formula; system; functional; remark; smallest-magnitude principal value of the ¹⁷⁷Hf hyperfine tensor [MHz]; ¹⁷⁷Hf principal hyperfine coupling constant (middle by magnitude) [MHz]; largest-magnitude principal value of the ¹⁷⁷Hf hyperfine tensor [MHz]
m-hafnium oxide; Sc_Hf-Ta_Hf complex, charge +1, spin 1/2, about C1 symmetry, nucleus: Hf with 7 O at 2.04 to 2.24 Å, 2.24 Å from the atom with the most spin; HSE06; the isotropic part lacks core polarization; -13.1; -13.9; -15.4